Calculated properties

| Compound | Symmetry | Functional | Remark | Mixing enthalpy with respect to Pmm2 MgSn₅O₆ and Pmm2 MgGe₅O₆ [meV atom⁻¹] |
|---|---|---|---|---|
| MgSn₂Ge₃O₆ | Pmm2, orthorhombic | r²SCAN | doubtful: it includes the strain energy of another functional's geometry | 26.00 |